r²SCAN gives substitutional P on the N site (PN) (site 4 of 4) in titanium molybdenum nitride (TiMoN2) (P3m1, no. 156) (25% P substitution) a D(E) averaged from about 0.4 eV below to about 0.4 eV above EF of 0.480 states/eV per atom, an electron spin polarization in an energy window around EF of -1.35 %, a total spin magnetic moment of the cell of 0.663 Bohr magnetons and a largest on-site spin moment of 0.414 Bohr magnetons. r²SCAN gives substitutional Bi on the Se site (BiSe) (site 3 of 5) in Ti2ZrSSe5 (P3m1, no. 156) (20% Bi substitution) a D(E) averaged from about 0.4 eV below to about 0.4 eV above EF of 0.321 states/eV per atom. PBE gives substitutional W on the Nb site (WNb) in tantalum niobium carbide (TaNbC2) (R-3m, no. 166) (on 1 of 7 sublattice sites) a D(E) averaged from about 0.4 eV below to about 0.4 eV above EF of 0.352 states/eV per atom. PBEsol gives a neutral Al antisite on the Ru site (AlRu) in Ru-Rh-Ag-Al compound RuRhAgAl (F-43m, no. 216) (periodic cell with 32 atoms) a D(E) averaged from about 0.4 eV below to about 0.4 eV above EF of 0.947 states/eV per atom. LDA gives substitutional Se on the Te site (SeTe) (site 4 of 5) in yttrium telluride (Y2Te5) (P2_1/m, no. 11) (on 1 of 20 sublattice sites) a D(E) averaged from about 0.4 eV below to about 0.4 eV above EF of 0.221 states/eV per atom. PBE predicts that a 2D form of MoTeSe has a D(E) averaged from about 0.4 eV below to about 0.4 eV above EF of 0.269 states/eV per atom. PBE+D3(BJ) predicts that a neutral Nb vacancy (VNb) (next to 6 P) in NbPBr (P-6m2, no. 187) (biaxially strained by -0.75% in the (0001) plane, cell of 24 atoms) has a D(E) averaged from about 0.4 eV below to about 0.4 eV above EF of 0.539 states/eV per atom. PBEsol predicts that a neutral Ca vacancy (VCa) in CaYPS (Pmmm, no. 47) (biaxially strained by -1.6% in the (100) plane (ordered-cell indices), supercell of 32 atoms) has a D(E) averaged from about 0.4 eV below to about 0.4 eV above EF of 0.227 states/eV per atom. r²SCAN predicts that NbWMo2S8 (Pm) (remark: doubtful) has a D(E) averaged from about 0.4 eV below to about 0.4 eV above EF of 0.222 states/eV per atom. PBE predicts that a neutral C vacancy (VC) (next to 2 Ti and 4 Zr) in zirconium titanium carbide (ZrTiC2) (P4/mmm, no. 123) (periodic cell with 32 atoms) has a D(E) averaged from about 0.4 eV below to about 0.4 eV above EF of 0.227 states/eV per atom. PBE gives Zn substituting for Ge in Al6SiGe (P-6m2) (16.7% Zn) a D(E) averaged from about 0.4 eV below to about 0.4 eV above EF of 0.400 states/eV per atom. LDA predicts that Ti2MoCN2 (P-6m2, no. 187) has a D(E) averaged from about 0.4 eV below to about 0.4 eV above EF of 0.566 states/eV per atom. r2SCAN+D4 gives a neutral N vacancy (VN) in barium nitride (Ba3N) (P-31m, no. 162) (periodic cell with 24 atoms) a D(E) averaged from about 0.4 eV below to about 0.4 eV above EF of 0.964 states/eV per atom. PBE predicts that lanthanum ruthenium carbide (LaRu3C2) (P6/mmm, no. 191) has a D(E) averaged from about 0.4 eV below to about 0.4 eV above EF of 0.396 states/eV per atom. r2SCAN+SOC predicts that hafnium cobalt nickel silicide (HfCoNiSi2) (C2/m, no. 12) has a D(E) averaged from about 0.4 eV below to about 0.4 eV above EF of 0.590 states/eV per atom. BLYP gives tantalum niobium carbide (Ta2Nb2C3) (R3m, no. 160) a D(E) averaged from about 0.4 eV below to about 0.4 eV above EF of 0.369 states/eV per atom. LDA predicts that Sb substituting for S (site 4 of 4) in WMoS2Te2 (Pm) (12.5% Sb) has a D(E) averaged from about 0.4 eV below to about 0.4 eV above EF of 0.324 states/eV per atom. LDA gives nickel chromium selenide (NiCr2Se4) (Fd-3m, no. 227) (remark: doubtful) a D(E) averaged from about 0.4 eV below to about 0.4 eV above EF of 0.555 states/eV per atom, an electron spin polarization in an energy window around EF of 56.39 % and a largest on-site spin moment of 3.050 Bohr magnetons. TPSS gives Si6C5Ge (Pmm2, no. 25) a D(E) averaged from about 0.4 eV below to about 0.4 eV above EF of 0.081 states/eV per atom. PBEsol predicts that GeCSi6 (Cm, no. 8) has a D(E) averaged from about 0.4 eV below to about 0.4 eV above EF of 0.114 states/eV per atom and an excess enthalpy over a mechanical mixture of Cm GeSi3 and Cm CSi3 of 123.7 meV/atom. WC gives rutile VO2 (P4_2/mnm, no. 136) (ε_biaxial = +2.4%, strain plane (001)) a D(E) averaged from about 0.4 eV below to about 0.4 eV above EF of 0.562 states/eV per atom, an electron spin polarization in an energy window around EF of 75.18 % and a largest on-site spin moment of 0.994 Bohr magnetons. BLYP predicts that LiBC5 (Amm2) has a D(E) averaged from about 0.4 eV below to about 0.4 eV above EF of 0.024 states/eV per atom. rev-vdW-DF2 predicts that MoGeSi (I4mm, no. 107) has a D(E) averaged from about 0.4 eV below to about 0.4 eV above EF of 0.177 states/eV per atom. PBEsol gives a neutral Si-on-C antisite (next to 3 Si and 1 W) in WSiC2 (P3m1) (32-atom cell) a D(E) averaged from about 0.4 eV below to about 0.4 eV above EF of 0.354 states/eV per atom.